Calculated properties

When a surface Pt atom (bonded to 9 Pt, and to O of the adsorbate; level with the adsorbate-free surface's top heavy atom; one of 3 alike) beside intact adsorbed O2 on clean Pt(111) (surface coverage 0.94 nm⁻²) is calculated with RPBE ΔSCF on r2SCAN+rVV10 geometries, the Pt 4f7/2 binding energy (referenced to the Fermi level, calibrated to one measured line) is 71.12 eV and the Pt 4f7/2 core-level shift with respect to the substrate line is 0.06 eV.